First-principles data

When K2Li2NpTe4 (space group C2/m) is calculated with r2SCAN+rVV10, the conduction-band effective mass is 5.50 m_e. When Sr6Rh2Pd (space group P-31m) is calculated with r²SCAN, the real dielectric function ε1(633 nm) is -4.3 and the imaginary part of the dielectric function at 633 nm is 9.5. When ZnCrSnS4 (space group Imma) is calculated with r²SCAN, the EFG tensor eigenvalue Vzz for Zn is 1.57 ×10²¹ V/m², the (Vxx − Vyy)/Vzz at the Zn site is 0.25, the magnitude of the Zn quadrupole coupling constant is 4.63 MHz, the highest nuclear quadrupole resonance frequency of zinc is 1.37 MHz, the EFG tensor eigenvalue Vzz for Cr is -0.64 ×10²¹ V/m² and the (Vxx − Vyy)/Vzz at the Cr site is 0.98. When RbCu2AuS2 (space group C2/m) is calculated with HSE06, the computed energy gap is 2.2 eV. When MnAl2SeS3 (space group P1) is calculated with r2SCAN shifted to the HSE06 gap, the refractive index at 589 nm at 19° to the c axis is 2.24, the refractive index at 589 nm in a direction 31° from the a axis is 2.26 and the n(589 nm) at 33° from the b axis is 2.27. We ran r²SCAN on Sr8Ga2Ge (space group C2/m) and found that its site-resolved magnetic moment (Ga) is -0.07 μB and its site-resolved magnetic moment (Ge) is -0.11 μB. We ran r²SCAN on ZrFe4B (space group P6/mmm) and found that its site-resolved magnetic moment (B) is -0.15 μB. We ran r²SCAN on BaMn2O3 (space group Immm) and found that its mean combined spin moment of each Mn atom and the polarization it induces is 4.86 μB. When LiTlTcBr6 (space group P-31c) is calculated with r2SCAN+rVV10, the ΔE to next VB (same spin) is 0.14 eV. We ran HSE06 on VP2S6 (space group P1) and found that its computed smallest valence-to-conduction band separation at the same k-point is 1.32 eV. When MgPd5Ag2 (space group I4/mmm) is calculated with r²SCAN, the real dielectric function ε1(633 nm) is -8.9 and the imaginary part of the dielectric function at 633 nm is 17. We ran r²SCAN on Pt4GaGe (space group P4/mmm) and found that its CIE L* is 83, its a* coordinate in CIELAB color space is -5, its CIELAB b* is 12 and its C* value in CIELAB color space is 13. When ZnFe2Cl8 (space group C2/m) is calculated with r2SCAN+U+rVV10 shifted to the HSE06 gap, the RI at 589 nm (along b) is 1.84, the nc(589 nm) is 1.97 and the refractive index along a* (λ = 589 nm) is 2.02. When Sc3ZrS4 (space group P2/c) is calculated with r²SCAN, the n(Sc 3d) per atom summed over filled states is 2.0, the Sc 3d-band center vs. EF (occupied states) is -3.74 eV, the n(Zr 4d) per atom summed over filled states is 3.3, the Zr 4d-band center vs. EF (occupied states) is -3.51 eV, the n(S 3p) per atom summed over filled states is 4.7 and the S 3p-band center vs. EF (occupied states) is -5.81 eV. When LaZnInSe3 (space group Cmcm) is calculated with r2SCAN+rVV10 shifted to the HSE06 gap, the a-axis refractive index at 589 nm is 3.14, the RI at 589 nm (along b) is 3.19 and the nc(589 nm) is 2.94. When Rb2Au2TiS4 (space group P4_2/mcm) is calculated with r2SCAN+rVV10, the n(S 3p) per atom summed over filled states is 4.8 and the barycentre of the filled part of the S 3p band referenced to the valence band edge Ev is -3.39 eV.